Computed values

formula  system  theory  remark  lower principal strain of the electrode to fit the film (positive if tensile) [%]  higher principal strain of the electrode to fit the film (positive if tensile) [%]
zero-bias (short-circuit) capacitor with W(110) contacts on both sides of a P21/c HfO$_{2}$(001) layer  8 cation planes thick, clamped to the polar phase's lattice, twofold axis a along the polar phase's long axis, bcc W strained to fit the film, abrupt single-domain model  r2SCAN+rVV10  not checked against measurements  -0.1  1.7
short-circuited TiN(111)/AlN(0001)/TiN(111) capacitor with a wurtzite film and Ti-terminated electrodes  6 cation layers thick, rock-salt TiN strained to match the film, abrupt interfaces, single domain  r2SCAN+rVV10  not checked against measurements  3.9  3.9